First-principles data

We ran r²SCAN on HSE06 geometries on the N_O–Ga_In center in bixbyite In2O3 (Ia-3) (charge 0, spin 1/2, on the In site with 6 O at a mean 2.19 Å, about C1 symmetry, nucleus: O with 4 In at 2.15 to 2.22 Å, 2.88 Å from the atom with the most spin) and found that its ¹⁷O C_Q is 1.04 MHz and its local spin population from Voronoi analysis is 0.033 electrons.
We ran DD-PBE0 on HSE06 geometries on Nb on Hf's site next to interstitial N in monoclinic HfO2 (P21/c) (charge +1, spin 1/2, about C1 symmetry, nucleus: O with 1 Nb at 1.98 Å and 2 Hf at 2.10 to 2.14 Å, 2.9 Å from the atom with the most spin) (remark: this charge is never the stable one; the sign means little, as η is near 1) and found that its ¹⁷O C_Q is -2.28 MHz.
We ran r²SCAN on HSE06 geometries on Fe on Ga's site next to In on Ga's site in β-Ga2O3 (C2/m) (charge 0, spin 5/2, on the Ga site with 6 O at a mean 2.00 Å and the Ga site with 6 O at a mean 2.00 Å, about C1 symmetry, nucleus: O with 3 Ga at 1.86 to 2.07 Å and 1 Fe at 2.10 Å, 2.1 Å from the atom with the most spin) and found that its ¹⁷O C_Q is -2.59 MHz and its local spin population from Voronoi analysis is 0.082 electrons.
When an Ir_Ti center in rutile (TiO2) (charge +3, spin 1, about D2h symmetry, nucleus: O with 3 Ti at 1.94 to 2.00 Å, 4.56 Å from the atom with the most spin, mean of 8 alike) is calculated with r²SCAN on HSE06 geometries (remark: the ground state is unsure; the sign means little, as η is near 1), the ¹⁷O C_Q is -1.15 MHz.
We ran PBEsol on HSE06 geometries on a Rh_Al center in α-Al2O3 (R-3c) (charge -1, spin 1/2, about C1 symmetry, nucleus: O with 4 Al at 1.81 to 2.01 Å, 4.27 Å from the atom with the most spin) (remark: the sign means little, as η is near 1) and found that its ¹⁷O C_Q is 2.04 MHz.
When the V_O–V_O center in zircon (ZrSiO4) (charge -1, spin 1/2, about C2 symmetry, nucleus: O with 1 Si at 1.63 Å and 2 Zr at 2.14 to 2.27 Å, 4.03 Å from the atom with the most spin, mean of 2 alike) is calculated with DD-PBE0 on HSE06 geometries (remark: this charge is never the stable one; the sign means little, as η is near 1), the ¹⁷O C_Q is -2.70 MHz.
When a Co_Y center in C-type Y2O3 (charge +2, spin 3, on the Y site with 6 O at a mean 2.28 Å, about C1 symmetry, nucleus: O with 1 Co at 1.83 Å and 3 Y at 2.40 to 2.46 Å, 1.83 Å from the atom with the most spin) is calculated with r²SCAN on HSE06 geometries (remark: a lower, rearranged state exists), the ¹⁷O C_Q is -2.57 MHz and the local spin population from Voronoi analysis is 0.385 electrons.
We ran r²SCAN on HSE06 geometries on the S_O–Al_Si center in alpha-quartz SiO2 (P3_221) (charge 0, spin 1/2, about C1 symmetry, nucleus: O with 2 Si at 1.59 to 1.62 Å, 3.02 Å from the atom with the most spin) and found that its ¹⁷O C_Q is -5.04 MHz and its local spin population from Voronoi analysis is 0.032 electrons.
When the O_C–Mg_C center in diamond (C) (charge +2, spin 1, about C3v symmetry, nucleus: O with 3 C at 1.58 Å and 1 Mg at 1.77 Å, part of the defect, 3.03 Å from the atom with the most spin) is calculated with r²SCAN on HSE06 geometries, the ¹⁷O C_Q is 11.9 MHz and the local spin population from Voronoi analysis is 0.003 electrons.
When the V_N–O_N center in c-BN (charge +1, spin 1/2, about Cs symmetry, nucleus: O with 3 B at 1.54 to 1.55 Å, part of the defect, 2.27 Å from the atom with the most spin) is calculated with r²SCAN on HSE06 geometries (remark: this charge is never the stable one), the ¹⁷O C_Q is 6.58 MHz and the local spin population from Voronoi analysis is 0.034 electrons.
When Si on Hf's site next to Ta on Hf's site in HfZrO4 (Pc) (polar orthorhombic phase, Hf and Zr in alternate (001) planes, charge 0, spin 1/2, about C1 symmetry, nucleus: O with 1 Ta at 2.10 Å, 2 Zr at 2.15 to 2.20 Å and 1 Hf at 2.26 Å, 2.1 Å from the atom with the most spin) is calculated with DD-PBE0 on HSE06 geometries (remark: this charge is never the stable one; the sign means little, as η is near 1), the ¹⁷O C_Q is 0.79 MHz.
We ran r²SCAN on HSE06 geometries on P on Si's site next to Y on Hf's site in HfSiO4 (I41/amd) (charge -1, spin 1/2, about C1 symmetry, nucleus: O with 1 P at 1.61 Å and 2 Hf at 2.19 to 2.30 Å, 1.61 Å from the atom with the most spin) (remark: this charge is never the stable one) and found that its ¹⁷O C_Q is -5.66 MHz and its local spin population from Voronoi analysis is 0.035 electrons.